Computed values

OH-terminated amorphous SiO2 (4.1 OH nm⁻²), reaction O-H* + Ru(EtCp)2 → O-Ru(EtCp)* + EtCpH (Ru(EtCp)2 = bis(ethylcyclopentadienyl)ruthenium) at a full inhibitor layer of 2,2,6,6-tetramethyl-3,5-heptanedione (enol) (bound by Hthd + OH* → C11H19O2* + H2O; 1.4 per nm²), less one molecule per cell,, 1.45 nm² supercell, gas pressure 10 Pa by transition-state theory on HSE06-D3(BJ)//r²SCAN+rVV10 (remark: not checked against measurements; one patch of a glass that a learned potential made; the product can fall back, so it assumes a further step that takes 1 s; the slab has a lower form; with estimated vibrations) → log10 of the net turnover frequency in s⁻¹ at 150 °C, neglecting competing reactions -12.9, log10 of the net turnover frequency in s⁻¹ at 250 °C, neglecting competing reactions -13.2, log10 of the net turnover frequency in s⁻¹ at 350 °C, neglecting competing reactions -12.9
native oxide of molybdenum, modeled as amorphous MoO3 with 4.1 OH per nm², reaction Mo(NtBu)2(NMe2)2 → Mo(NtBu)2(NMe2)* + NMe2* (Mo(NtBu)2(NMe2)2 = bis(tert-butylimido)bis(dimethylamido)molybdenum), 1.46 nm² supercell, gas pressure 10 Pa by transition-state theory on rev-vdW-DF2//r²SCAN+rVV10 (remark: this method missed its lab check on sticking probabilities; an electron probably moves on adsorption; from a constrained structure, not a true saddle; one patch of a glass that a learned potential made; the adsorbed molecule is an ion; the product can fall back, so it assumes a further step that takes 1 s; with estimated vibrations) → log10 of the net turnover frequency in s⁻¹ at 150 °C, neglecting competing reactions -1.5, log10 of the net turnover frequency in s⁻¹ at 250 °C, neglecting competing reactions -5.0, log10 of the net turnover frequency in s⁻¹ at 350 °C, neglecting competing reactions -7.3, log10 of the net turnover frequency in s⁻¹ at 450 °C, neglecting competing reactions -9.0
OH-terminated amorphous Al2O3 (7.2 OH nm⁻²), reaction O-H* + Ru(EtCp)2 → O-Ru(EtCp)* + EtCpH (Ru(EtCp)2 = bis(ethylcyclopentadienyl)ruthenium) at a full inhibitor layer of ethanol (bound by EtOH + OH* → C2H5O* + H2O; 5.4 per nm²), 1.11 nm² supercell, gas pressure 10 Pa by transition-state theory on r²SCAN+rVV10 (remark: not checked against measurements; a higher saddle may lie on the way; from a constrained structure, not a true saddle; one patch of a glass that a learned potential made; the slab has a lower form; with estimated vibrations) → log10 of the net turnover frequency in s⁻¹ at 150 °C, neglecting competing reactions -46.9, log10 of the net turnover frequency in s⁻¹ at 250 °C, neglecting competing reactions -38.4, log10 of the net turnover frequency in s⁻¹ at 350 °C, neglecting competing reactions -32.6
bare (110) face of molybdenum, reaction Hf(MeCp)2Me(OMe) → Hf(MeCp)2Me* + OMe* (Hf(MeCp)2Me(OMe) = methoxo(methyl)bis(methylcyclopentadienyl)hafnium), 1.12 nm² supercell, gas pressure 10 Pa by transition-state theory on rev-vdW-DF2//r²SCAN+rVV10 (remark: this method missed its lab check on sticking probabilities; a higher saddle may lie on the way; crowded by its periodic images; other bonds change too; the adsorbed molecule has a nearly broken bond; the product can fall back, so it assumes a further step that takes 1 s) → log10 of the net turnover frequency in s⁻¹ at 150 °C, neglecting competing reactions 3.6, log10 of the net turnover frequency in s⁻¹ at 250 °C, neglecting competing reactions 3.2, log10 of the net turnover frequency in s⁻¹ at 350 °C, neglecting competing reactions 2.9, log10 of the net turnover frequency in s⁻¹ at 450 °C, neglecting competing reactions 2.6
OH-terminated amorphous HfO2 (6.7 OH nm⁻²), reaction HfCp2Me2 → Hf(C5H5)2Me* + Me* (HfCp2Me2 = bis(cyclopentadienyl)dimethylhafnium), 1.19 nm² supercell, gas pressure 10 Pa by transition-state theory on rev-vdW-DF2//r²SCAN+rVV10 (remark: this method missed its lab check on sticking probabilities; a lower path may exist; one patch of a glass that a learned potential made; the product can fall back, so it assumes a further step that takes 1 s; with estimated vibrations) → log10 of the net turnover frequency in s⁻¹ at 150 °C, neglecting competing reactions -8.1, log10 of the net turnover frequency in s⁻¹ at 250 °C, neglecting competing reactions -9.1, log10 of the net turnover frequency in s⁻¹ at 350 °C, neglecting competing reactions -10.2, log10 of the net turnover frequency in s⁻¹ at 450 °C, neglecting competing reactions -11.0
clean TiN(100), reaction Mo(MeCp)(CO)2(NO) → Mo(MeCp)(CO)2* + NO* (Mo(MeCp)(CO)2(NO) = dicarbonyl(methylcyclopentadienyl)(nitrosyl)molybdenum), 1.16 nm² supercell, gas pressure 10 Pa by transition-state theory on r²SCAN+rVV10 (remark: this method missed its lab check on sticking probabilities; a structure isn't fully relaxed; the product can fall back, so it assumes a further step that takes 1 s; with estimated vibrations) → log10 of the net turnover frequency in s⁻¹ at 150 °C, neglecting competing reactions -11.0, log10 of the net turnover frequency in s⁻¹ at 250 °C, neglecting competing reactions -8.8, log10 of the net turnover frequency in s⁻¹ at 350 °C, neglecting competing reactions -7.3, log10 of the net turnover frequency in s⁻¹ at 450 °C, neglecting competing reactions -6.3
Cu2O(100) with 5.6 bridging OH/nm² (model of native copper oxide), reaction [C5H7O2]* + HfCl4 → Cl* + [C5H7O2]HfCl3* at a full inhibitor layer of acetylacetone (enol) (bound by Hacac + OH* → C5H7O2* + H2O; 2.8 per nm²), 1.43 nm² supercell, gas pressure 10 Pa by transition-state theory on HSE06-D3(BJ)//r²SCAN+rVV10 (remark: not checked against measurements; a product has no bond to the surface, and might desorb; from a constrained structure, not a true saddle; other bonds change too; the product can fall back, so it assumes a further step that takes 1 s; with estimated vibrations) → log10 of the net turnover frequency in s⁻¹ at 150 °C, neglecting competing reactions -1.1, log10 of the net turnover frequency in s⁻¹ at 250 °C, neglecting competing reactions -2.0, log10 of the net turnover frequency in s⁻¹ at 350 °C, neglecting competing reactions -3.6
bare C54-TiSi2(001), reaction aniline → NHPh* + H* (by N-H scission, with further changes of bonds), 1.57 nm² cell, gas at 10 Pa by transition-state theory on r²SCAN+rVV10 (remark: this method missed its lab check on sticking probabilities; assumes that the H is carried off; includes a rearrangement of the surface; other bonds change too; the slab has a lower form) → log10 of the net turnover frequency in s⁻¹ at 150 °C, neglecting competing reactions 2.4, log10 of the net turnover frequency in s⁻¹ at 250 °C, neglecting competing reactions 4.0, log10 of the net turnover frequency in s⁻¹ at 350 °C, neglecting competing reactions 4.3, log10 of the net turnover frequency in s⁻¹ at 450 °C, neglecting competing reactions 4.1
bare Ru(0001), reaction SiMe3Cl → C3H8ClSi* + H* (by C-H scission; SiMe3Cl = chlorotrimethylsilane), 1.01 nm² cell, gas at 10 Pa by transition-state theory on rev-vdW-DF2//r²SCAN+rVV10 (remark: this method missed its lab check on sticking probabilities; assumes that the H is carried off) → log10 of the net turnover frequency in s⁻¹ at 150 °C, neglecting competing reactions 2.6, log10 of the net turnover frequency in s⁻¹ at 250 °C, neglecting competing reactions 2.2, log10 of the net turnover frequency in s⁻¹ at 350 °C, neglecting competing reactions 1.9, log10 of the net turnover frequency in s⁻¹ at 450 °C, neglecting competing reactions 1.8
amorphous WO3 with 4.1 OH per nm² (a model of tungsten's native oxide), reaction Hf(NMe2)4 → HfC8H24N4(H2)* (in which the surface's O-H bond parts, with what it took from the surface in brackets; Hf(NMe2)4 = tetrakis(dimethylamido)hafnium) at a full inhibitor layer of (dimethylamino)trimethylsilane (bound by SiMe3(NMe2) + H* → SiC3H9* + C2H7N; 2.7 per nm²), 1.46 nm² cell, gas at 10 Pa by transition-state theory on optB88-vdW//r²SCAN+rVV10 (remark: not checked against measurements; a higher saddle may lie on the way; from a constrained structure, not a true saddle; one patch of a glass that a learned potential made; the product can fall back, so it assumes a further step that takes 1 s; with estimated vibrations) → log10 of the net turnover frequency in s⁻¹ at 150 °C, neglecting competing reactions -35.8, log10 of the net turnover frequency in s⁻¹ at 250 °C, neglecting competing reactions -32.6, log10 of the net turnover frequency in s⁻¹ at 350 °C, neglecting competing reactions -30.3
amorphous Si3N4 with 4.3 NH2 and 4.3 NH per nm², reaction N-H* + Mo(NtBu)2(NMe2)2 → N-Mo(NtBu)(NHtBu)(NMe2)2* (Mo(NtBu)2(NMe2)2 = bis(tert-butylimido)bis(dimethylamido)molybdenum), 2.33 nm² cell, gas at 10 Pa by transition-state theory on optB88-vdW//r²SCAN+rVV10 (remark: r2SCAN+rVV10 missed its lab check on sticking probabilities; a lower path may exist; its edge-sharing tetrahedra may be unusually reactive; one patch of a glass that a learned potential made; the product can fall back, so it assumes a further step that takes 1 s; the slab has a lower form; with estimated vibrations) → log10 of the net turnover frequency in s⁻¹ at 150 °C, neglecting competing reactions -8.0, log10 of the net turnover frequency in s⁻¹ at 250 °C, neglecting competing reactions -9.8, log10 of the net turnover frequency in s⁻¹ at 350 °C, neglecting competing reactions -11.2, log10 of the net turnover frequency in s⁻¹ at 450 °C, neglecting competing reactions -12.1
OH-terminated amorphous Ta2O5 (4.7 OH nm⁻²), reaction O-H* + MoCl5 → O-MoCl4* + HCl at a full inhibitor layer of bis(dimethylamino)dimethylsilane (bound by SiMe2(NMe2)2 + H* → SiC4H12N* + C2H7N; 3.1 per nm²), less one molecule per cell,, 1.27 nm² supercell, gas pressure 10 Pa by transition-state theory on HSE06-D3(BJ)//r²SCAN+rVV10 (remark: not checked against measurements; an unconfirmed saddle; its electronic state is in doubt; one patch of a glass that a learned potential made; other bonds change too; the adsorbed precursor is ionized, so this holds only at about one per cell; the slab has a lower form; with estimated vibrations) → log10 of the net turnover frequency in s⁻¹ at 250 °C, neglecting competing reactions 4.1, log10 of the net turnover frequency in s⁻¹ at 400 °C, neglecting competing reactions 3.6, log10 of the net turnover frequency in s⁻¹ at 550 °C, neglecting competing reactions 2.8
(0001) face of AlN with NH2 on three quarters of the surface aluminum atoms and NH3 on the remainder, after MoOCl4 converts one N-H* site to N-MoOCl3* with loss of HCl, reaction MoOCl3* + H2 → MoHCl3(OH)*, 1.00 nm² supercell, gas pressure 10 Pa by transition-state theory on HSE06-D3(BJ)//r²SCAN+rVV10 (remark: not checked against measurements; the polar slab has an unscreened field; the precursor's own reaction is doubtful; the product can fall back, so it assumes a further step that takes 1 s; the reference surface relaxed to a lower form; with estimated vibrations) → log10 of the net turnover frequency in s⁻¹ at 150 °C, neglecting competing reactions -22.4, log10 of the net turnover frequency in s⁻¹ at 250 °C, neglecting competing reactions -17.6, log10 of the net turnover frequency in s⁻¹ at 350 °C, neglecting competing reactions -15.2, log10 of the net turnover frequency in s⁻¹ at 450 °C, neglecting competing reactions -14.6
bare W(110), reaction Hf(OiPr)4 → Hf(OiPr)3* + OiPr* (Hf(OiPr)4 = tetraisopropoxohafnium) at a full inhibitor layer of bis(dimethylamino)dimethylsilane (bound by SiMe2(NMe2)2 → SiC4H12N* + C2H6N*; 1.3 per nm²), 1.48 nm² cell, gas at 10 Pa by transition-state theory on rev-vdW-DF2//r²SCAN+rVV10 (remark: not checked against measurements; from a constrained structure, not a true saddle; the inhibitors move aside, over an unknown barrier; the product can fall back, so it assumes a further step that takes 1 s; with estimated vibrations) → log10 of the net turnover frequency in s⁻¹ at 150 °C, neglecting competing reactions -26.7, log10 of the net turnover frequency in s⁻¹ at 250 °C, neglecting competing reactions -25.0, log10 of the net turnover frequency in s⁻¹ at 350 °C, neglecting competing reactions -24.0
hydroxylated m-ZrO2(-111) surface (4.5 bridging OH/nm²), reaction Ru(tmm)(CO)3 → Ru(tmm)(CO)2* + CO (Ru(tmm)(CO)3 = tricarbonyl(trimethylenemethane)ruthenium) at a full inhibitor layer of 3-hexyne (bound by hexyne + H* → C6H11*; 3.0 per nm²), less one molecule per cell,, 1.33 nm² supercell, gas pressure 10 Pa by transition-state theory on optB88-vdW//r²SCAN+rVV10 (remark: not checked against measurements; an unconfirmed saddle; the reference layer relaxed to a lower form; the separated products may be too high; with estimated vibrations) → log10 of the net turnover frequency in s⁻¹ at 150 °C, neglecting competing reactions -16.4, log10 of the net turnover frequency in s⁻¹ at 250 °C, neglecting competing reactions -13.4, log10 of the net turnover frequency in s⁻¹ at 350 °C, neglecting competing reactions -11.3
a-Si2N2O with mixed termination (1.7 NH2 + 3.4 OH + 3.4 NH per nm²), reaction N-H* + PH3 → N-PH2* + H2, 1.18 nm² supercell, gas pressure 10 Pa by transition-state theory on r²SCAN+rVV10 (remark: this method missed its lab check on sticking probabilities; its edge-sharing tetrahedra may be unusually reactive; one patch of a glass that a learned potential made; the slab has a lower form) → log10 of the net turnover frequency in s⁻¹ at 150 °C, neglecting competing reactions -24.4, log10 of the net turnover frequency in s⁻¹ at 250 °C, neglecting competing reactions -19.7, log10 of the net turnover frequency in s⁻¹ at 350 °C, neglecting competing reactions -16.5, log10 of the net turnover frequency in s⁻¹ at 450 °C, neglecting competing reactions -14.2
Si(100)-(2×1), with one H on each dimer atom, reaction Si-H* + SiHCl3 → Si-SiHCl2* + HCl, 1.18 nm² cell, gas at 10 Pa by transition-state theory on ωB97M-V//r²SCAN+rVV10 (remark: r2SCAN+rVV10 missed its lab check on sticking probabilities; with estimated vibrations) → log10 of the net turnover frequency in s⁻¹ at 150 °C, neglecting competing reactions -20.4, log10 of the net turnover frequency in s⁻¹ at 250 °C, neglecting competing reactions -16.4, log10 of the net turnover frequency in s⁻¹ at 350 °C, neglecting competing reactions -13.7, log10 of the net turnover frequency in s⁻¹ at 450 °C, neglecting competing reactions -11.7
bare (111) face of copper, reaction [C2H5O]* + Hf(NMe2)4 → NMe2* + [C2H5O]Hf(NMe2)3 (Hf(NMe2)4 = tetrakis(dimethylamido)hafnium) at a full inhibitor layer of ethanol (bound by EtOH → C2H5O* + ½ H2; 4.7 per nm²), 1.48 nm² supercell, gas pressure 10 Pa by transition-state theory on r²SCAN+rVV10 (remark: not checked against measurements; from a constrained structure, not a true saddle; the separated products may be too high; with estimated vibrations) → log10 of the net turnover frequency in s⁻¹ at 150 °C, neglecting competing reactions -5.2, log10 of the net turnover frequency in s⁻¹ at 250 °C, neglecting competing reactions -5.3, log10 of the net turnover frequency in s⁻¹ at 350 °C, neglecting competing reactions -5.3
bare tetragonal W2N(001), of the β-Mo2N type, reaction H2 → H* + H* (with one H going to the surface's N), 1.46 nm² cell, gas at 10 Pa by transition-state theory on rev-vdW-DF2//r²SCAN+rVV10 (remark: r2SCAN+rVV10 missed its lab check on barriers; its electronic state is in doubt; the adsorbed molecule has a nearly broken bond; the product can fall back, so it assumes a further step that takes 1 s; the slab has a lower form; with estimated vibrations) → log10 of the net turnover frequency in s⁻¹ at 150 °C, neglecting competing reactions -8.7, log10 of the net turnover frequency in s⁻¹ at 250 °C, neglecting competing reactions -9.0, log10 of the net turnover frequency in s⁻¹ at 350 °C, neglecting competing reactions -9.3, log10 of the net turnover frequency in s⁻¹ at 450 °C, neglecting competing reactions -9.4
bare (0001) face of cobalt, reaction HfCp(OMe)3 → Hf(OMe)3* + C5H5* (HfCp(OMe)3 = (cyclopentadienyl)trimethoxohafnium), 0.84 nm² supercell, gas pressure 10 Pa by transition-state theory on r²SCAN+rVV10 (remark: this method missed its lab check on sticking probabilities; crowded by its periodic images; the product can fall back, so it assumes a further step that takes 1 s; the saddle covers only part of the step; the saddle may be that of another motion; with estimated vibrations) → log10 of the net turnover frequency in s⁻¹ at 150 °C, neglecting competing reactions 4.0, log10 of the net turnover frequency in s⁻¹ at 250 °C, neglecting competing reactions 4.0, log10 of the net turnover frequency in s⁻¹ at 350 °C, neglecting competing reactions 2.8, log10 of the net turnover frequency in s⁻¹ at 450 °C, neglecting competing reactions 0.1
wurtzite CoO(0001) with 5.7 bridging OH per nm² (a model of native cobalt oxide), reaction O-H* + MoO2Cl2 → O-MoO2Cl* + HCl at a full inhibitor layer of acetic acid (bound by AcOH + OH* → C2H3O2* + H2O; 5.7 per nm²), less one molecule per cell,, 1.40 nm² supercell, gas pressure 10 Pa by transition-state theory on optB88-vdW//r²SCAN+rVV10 (remark: not checked against measurements; a higher saddle may lie on the way; this method nearly closes the oxide's gap; with estimated vibrations) → log10 of the net turnover frequency in s⁻¹ at 250 °C, neglecting competing reactions 4.2, log10 of the net turnover frequency in s⁻¹ at 400 °C, neglecting competing reactions 4.2, log10 of the net turnover frequency in s⁻¹ at 550 °C, neglecting competing reactions 4.1